Computed values

crystal  symmetry  case  method  remark  result
Ge1 Mn5  Cmmm  -  PBEsol  doubtful  lowest optical phonon at the zone centre (negative if imaginary) 183.4 cm⁻¹
chalcopyrite BeGeP₂  -  -  PBEsol  -  lowest optical phonon at the zone centre (negative if imaginary) 132.1 cm⁻¹; mean lattice thermal conductivity at 300 K 55.98 W/(m K); lattice thermal conductivity across the c axis at 300 K 55.75 W/(m K); lattice thermal conductivity along the c axis at 300 K 56.44 W/(m K); mean lattice thermal conductivity at 300 K with a single isotope of each element 66.89 W/(m K)
Mo1 O2 Y2  I4/mmm  -  WC  not the ground state; doubtful  spin polarisation near the Fermi level -59.30 %
Al1 B1 Ga1 In1 P4  Pm  -  HSE12s  -  theoretical smallest direct gap 1.216 eV
As2 Mo1 Ta1  Imm2  under biaxial strain of -2% in the (100) plane  PET-OMAD-S (machine-learned potential)  -  volume 16.1 Å³/atom
Pt2 S1 Se3  P2/m  -  rev-vdW-DF2  -  volume 21.5 Å³/atom
Y2CuAgSn  Amm2  at 4 GPa  PBEsol  -  volume 20.7 Å³/atom
Co1 O3 Si1  Pmma  -  B1WC  -  largest spin moment on one atom 2.687 μB